cubic IrAl in Pm-3m, vacancy-assisted Si migration, replacing iridium, with an iridium-site vacancy as its partner | PBEsol on r²SCAN geometries (remark: the same calculation in r2SCAN missed its lab check; an upper bound) | activation energy of diffusion at a fixed vacancy concentration: 3.71 eV
AlI3 adsorbed on Al/Ni-terminated NiAl(110) precovered with 1.2 iPr-dad per nm², 1.64 nm² cell, iPr-dad: 1,4-diisopropyl-1,4-diazabutadiene | optB88-vdW//rev-vdW-DF2 (remark: the same calculation in rev-vdW-DF2 missed its lab check on clean surfaces; an adsorbed state may be short-lived) | adsorption energy (negative values indicate binding): -2.48 eV
cubic niobium (Nb) in Im-3m, substitutional Co (Nb site) at the 1/2⟨111⟩ dislocation of screw character, 1/2⟨111⟩ dislocation, line along ⟨111⟩, one defect every 8.5 Å along the dislocation | DFT-PBEsol | Co nearest-neighbour distance in bulk: 2.76 Å | Lowdin charge of Co, bulk: 0.38 e
Ga$_{2}$O$_{3}$ in the amorphous phase, O atom (bonded to 3 Ga; 3.99 Å from the defect) at an O vacancy holding one H (charge +1; as H on metal; the missing O was bonded to 3 Ga; nearest metals Ga at 1.7 Å, Ga at 1.9 Å, Ga at 2.3 Å, Ga at 3.0 Å and Ga at 3.7 Å) | LAK on r²SCAN geometries (remark: such values missed their lab check; a learned potential made the glass) | ¹⁷O quadrupolar coupling constant C_Q: 3.81 MHz